Nd/Al co-doped BaTiO3 perovskite (1 Nd replacing Ba and 1 Al replacing Ti per 8 f.u.), single quasirandom configuration, fully relaxed at zero pressure by r2SCAN+rVV10 (remark: not checked against measurements) => excess energy over a mechanical mixture of 0.875 perovskite BaTiO3 and 0.125 perovskite NdAlO3 120.1 meV per formula unit